First-principles data

Crystal & System & Functional & Remark & Result \\
\hline
OH-terminated amorphous HfO₂ (6.7 OH nm⁻²) & reaction Ru(cymene)(chd) → Ru(cymene)* + chd (Ru(cymene)(chd) = (1,3-cyclohexadiene)(p-cymene)ruthenium), supercell area of 1.19 nm² & r2SCAN+rVV10 & one patch of a glass that a learned potential made & length of the new Ru-O bond in the product 2.02 Å \\
silanol-terminated SiO₂(101) in the α-cristobalite structure, α_OH = 4.9 OH/nm² (single silanols only) & reaction O-Ru(C5H5)* + H2O + H2O → O-Ru(OH)* + CpH + H2O (co-reactant's ligand exchange; following O-H* + RuCp2 → O-Ru(C5H5)* + CpH; the grafted Ru is bonded to one O and one OH of the surface), surface supercell of 1.63 nm² & r2SCAN+rVV10 & - & length of the new Ru-O bond in the product 1.94 Å \\
OH-terminated amorphous TiO₂ (4.1 OH nm⁻²) & reaction Ru(dmbd)(CO)3 → Ru(dmbd)(CO)2* + CO (Ru(dmbd)(CO)3 = tricarbonyl(2,3-dimethylbutadiene)ruthenium), supercell area of 1.46 nm² & r2SCAN+rVV10 & one patch of a glass that a learned potential made & length of the new Ru-O bond in the product 2.22 Å \\
OH-terminated amorphous Ta₂O₅ (4.7 OH nm⁻²) & reaction Ru(C6H6)(chd) → Ru(C6H6)* + chd (Ru(C6H6)(chd) = (benzene)(1,3-cyclohexadiene)ruthenium), supercell area of 1.27 nm² & r2SCAN+rVV10 & one patch of a glass that a learned potential made; the slab has a lower form & length of the new Ru-O bond in the product 2.18 Å \\
Cu₂O(100) with 5.6×10¹⁴ cm⁻² bridging OH (copper native oxide model) & reaction O-H* + Ru(EtCp)2 → O-Ru(EtCp)* + EtCpH (Ru(EtCp)2 = bis(ethylcyclopentadienyl)ruthenium), supercell area of 1.43 nm² & r2SCAN+rVV10 & - & length of the new Ru-O bond in the product 1.96 Å \\
α-Al₂O₃(0001), hydroxylated, 15.3 bridging OH groups/nm² & reaction Ru(chd)(CO)3 → Ru(chd)(CO)2* + CO (neutral ligand's displacement; chd = 1,3-cyclohexadiene), surface supercell of 1.37 nm² & r2SCAN+rVV10 & - & length of the new Ru-O bond in the product 2.27 Å \\
amorphous MoO3 with 4.1 OH per nm² (a model of molybdenum's native oxide) & reaction Ru(tmm)(CO)3 → Ru(tmm)(CO)2* + CO (Ru(tmm)(CO)3 = tricarbonyl(trimethylenemethane)ruthenium), 1.46 nm² cell & r2SCAN+rVV10 & may be too low, as electrons probably enter the slab's coarsely sampled conduction band; one patch of a glass that a learned potential made & length of the new Ru-O bond in the product 2.04 Å \\
β-Si3N4(0001) with 6.0 OH and 6.0 NH per nm² & reaction O-H* + RuCpEt(CO)2 → O-RuEt(CO)2* + CpH (RuCpEt(CO)2 = dicarbonyl(cyclopentadienyl)(ethyl)ruthenium), 1.50 nm² cell & r2SCAN+rVV10 & the slab has a lower form & length of the new Ru-O bond in the product 1.97 Å \\
m-ZrO₂(1̄11) hydroxylated with 4.5 bridging OH nm⁻² & reaction O-H* + Ru(EtCp)(NC4H4) → O-Ru(NC4H4)* + EtCpH (Ru(EtCp)(NC4H4) = (ethylcyclopentadienyl)(pyrrolyl)ruthenium), supercell area of 1.33 nm² & r2SCAN+rVV10 & - & length of the new Ru-O bond in the product 1.82 Å \\
amorphous WO3 with 4.1 OH per nm² (a model of tungsten's native oxide) & reaction RuO4 → RuO4 (which only trades O with the surface, and is left with no bond to it), 1.46 nm² cell & r2SCAN+rVV10 & a product has no bond to the surface, and might desorb; one patch of a glass that a learned potential made & length of the new Ru-O bond in the product 1.69 Å; length of the new O-W bond in the product 1.70 Å \\
H/O/TiN(111) with a full O layer on the next-layer N sites and an H:O ratio of 1:3, H sitting on O & reaction O-H* + Ru(EtCp)(NC4H4) → O-Ru(NC4H4)* + EtCpH (Ru(EtCp)(NC4H4) = (ethylcyclopentadienyl)(pyrrolyl)ruthenium), supercell area of 0.93 nm² & r2SCAN+rVV10 & - & length of the new Ru-O bond in the product 2.17 Å \\